1. tetragonal InSn₂I₅ (I4/mcm, #140): r2SCAN meta-GGA magnetic moment per atom 0.00 Bohr magnetons per atom
2. orthorhombic Ni(CN)₂ (Fmm2, #42): r2SCAN meta-GGA magnetic moment per atom 0.00 Bohr magnetons per atom
3. CdNiO2 (Fd-3m): r2SCAN+U magnetic moment per atom 0.00 Bohr magnetons per atom
4. tetragonal ordered Mg₀.₆Hg₀.₄ (P4/mbm, #127): r2SCAN meta-GGA magnetic moment per atom 0.00 Bohr magnetons per atom
5. trigonal BiAlCl₆ (P-31c, #163): r2SCAN+rVV10 magnetic moment per atom 0.00 Bohr magnetons per atom
6. monoclinic InCrGeS₄ (P2/m, #10): r2SCAN meta-GGA magnetic moment per atom 0.00 Bohr magnetons per atom
7. hexagonal K₃Cd₂ZnSb₃ (P-62m, #189): r2SCAN+rVV10 magnetic moment per atom 0.00 Bohr magnetons per atom
8. orthorhombic titanium(III) oxychloride (TiOCl) (Pmmn, #59): r2SCAN meta-GGA magnetic moment per atom 0.00 Bohr magnetons per atom
9. monoclinic Na₃Pb₂Cl₇ (C2/m, #12): r2SCAN+rVV10 magnetic moment per atom 0.00 Bohr magnetons per atom
10. Po2O3(CO3) (Cmc21): r2SCAN+rVV10 magnetic moment per atom 0.00 Bohr magnetons per atom
11. Y2SiBr2 (P-3m1): r2SCAN+rVV10 magnetic moment per atom 0.00 Bohr magnetons per atom
12. tetragonal ThRuSi₃ (I4mm, #107): r2SCAN meta-GGA magnetic moment per atom 0.00 Bohr magnetons per atom
13. NaB2F7 (P1): r2SCAN+rVV10 magnetic moment per atom 0.00 Bohr magnetons per atom
14. orthorhombic LiMgIr₂ (Imm2, #44): r2SCAN meta-GGA magnetic moment per atom 0.00 Bohr magnetons per atom
15. beta-cadmium oxalate: r2SCAN+rVV10 magnetic moment per atom 0.00 Bohr magnetons per atom
16. cubic La₂IrAs (Fm-3m, #225): r2SCAN+rVV10 magnetic moment per atom 0.00 Bohr magnetons per atom
17. trigonal Na₂InO₂F (P-3m1, #164): r2SCAN meta-GGA magnetic moment per atom 0.00 Bohr magnetons per atom
18. AgZn (Pnma): r2SCAN meta-GGA magnetic moment per atom 0.00 Bohr magnetons per atom
19. rhombohedral LiLuO₂ (R-3m, #166): HSE06 hybrid DFT magnetic moment per atom 0.00 Bohr magnetons per atom
20. orthorhombic Li₂IrH (Immm, #71): r2SCAN meta-GGA magnetic moment per atom 0.00 Bohr magnetons per atom
21. tetragonal lead bromide (PbBr₂) (I4₁/amd, #141): r2SCAN meta-GGA magnetic moment per atom 0.00 Bohr magnetons per atom
22. rhombohedral Sr₃Hg₆Cd₅Te₂ (R-3m, #166): r2SCAN+rVV10 magnetic moment per atom 0.00 Bohr magnetons per atom
23. Li3RhHg4 (Im-3m): r2SCAN meta-GGA magnetic moment per atom 0.00 Bohr magnetons per atom
24. ScS (P63/mmc): r2SCAN meta-GGA magnetic moment per atom 0.00 Bohr magnetons per atom
25. hexagonal Li₂Th(CN₂)₃ (P6₃22, #182): DFT (PBEsol) magnetic moment per atom 0.00 Bohr magnetons per atom
26. orthorhombic LuMnC₂ (Pnma, #62): r2SCAN meta-GGA magnetic moment per atom 0.00 Bohr magnetons per atom
27. tetragonal Y₇Ir₆Cl₂ (I4/mmm, #139): r2SCAN+rVV10 magnetic moment per atom 0.00 Bohr magnetons per atom
28. trigonal Li₂LaAs₂ (P-3m1, #164): r2SCAN meta-GGA magnetic moment per atom 0.00 Bohr magnetons per atom
29. cubic strontium metasilicate (SrSiO₃) (Pm-3m, #221): HSE06 hybrid DFT magnetic moment per atom 0.00 Bohr magnetons per atom
30. monoclinic NaAsTe₂ (P2₁, #4): r2SCAN+rVV10 magnetic moment per atom 0.00 Bohr magnetons per atom
31. cubic Rb₂KScCl₆ (Fm-3m, #225): r2SCAN+rVV10 magnetic moment per atom 0.00 Bohr magnetons per atom
32. Na2CuGaP2 (Pmmn): r2SCAN+rVV10 magnetic moment per atom 0.00 Bohr magnetons per atom